| crystal | space group | functional | result |
|---|---|---|---|
| SrPd2Sn2 | C2/m | r2SCAN | mean Bader charge on strontium atoms 1.44 e; mean Bader charge on palladium atoms -0.79 e; mean Bader charge on tin atoms 0.07 e |
| Nb3Fe8Ir | P3m1 | r2SCAN | maximum ρλ over the transport axes 23.5 ×10⁻¹⁶ Ω m²; spin polarisation of the current 14 % |
| Ba7Ca2Mn3V2O20 | R-3m | r2SCAN+U | magnetic moment per atom 0.0 μB/atom |
| Tl3VS4 (thallium vanadium sulfide) | I-43m | r2SCAN+rVV10 | Bader volume averaged over Tl sites 28.3 Å3; Bader volume averaged over V sites 9.8 Å3; Bader volume averaged over S sites 29.1 Å3 |
| AlGe | Imm2 | r2SCAN | real part of the dielectric function at 633 nm 8.7; imaginary part of the dielectric function at 633 nm 6.7 |
| ordered In0.5Al0.5F2 | P4/mmm | r2SCAN shifted to the HSE06 gap | ordinary index no at 589 nm (E ⊥ c) 1.88; refractive index nc at 589 nm 1.72 |
| CaB2C | P42/mbc | r2SCAN | density of electronic states at εF 0.24 per eV per atom |
| gamma-Bi2MoO6 | - | r2SCAN | electron effective mass m* 2.10 m_0 |